At the r²SCAN+SOC level, MgZnLa2Ge2 [Immm] shows a mean atomic volume of 24.2 Å3/atom. At the DFT-LDA level, PoSe$_2$ [R-3m, #166] shows an E$_f$ of -0.11 eV atom⁻¹.